Calculated properties

Calculations on Bi$_{2}$SnGeO$_{7}$ (Imma) with DFT (PBEsol) (remark: doubtful: it includes the strain energy of another functional's geometry) yield a ΔE$_{mix}$ vs. Fd$\bar{3}$m Bi$_{2}$Sn$_{2}$O$_{7}$ and Fd$\bar{3}$m Bi$_{2}$Ge$_{2}$O$_{7}$ of 0.623 meV/atom.